Calculated properties

| Compound | Symmetry | Theory | Enthalpy of formation [eV/atom] |
|---|---|---|---|
| ScZr3C | Pm-3m | LDA | -0.29 |
| SrMg3Ga | Cmcm | PET-MAD-S 1.6 (machine-learned potential) | -0.18 |
| CdHg2In3Sb3O3 | Cm | GGA-PBEsol | -0.31 |
| K4Na2AsP | P-6m2 | HSE | -0.37 |
| ZrSc7Sn4 | I-42m | r2SCAN+SOC | -0.66 |
| SrAs2S4 | P1 | GGA-PBEsol | -0.70 |
| Ag3In2GaTe6 | C2 | r2SCAN+D3(BJ) | -0.31 |
| MnAu2 | I4/mmm | LDA | 0.08 |
| Cd2Zn2STe3 | Pm | GGA-PBEsol | -0.39 |
| Sr2GaSi | Amm2 | HSE | -0.47 |
| WS3 | P6/mmm | GGA-PBEsol | -0.09 |
| Zr6CuGa | Pm-3 | SevenNet-l3i5 (machine-learned potential) | -0.16 |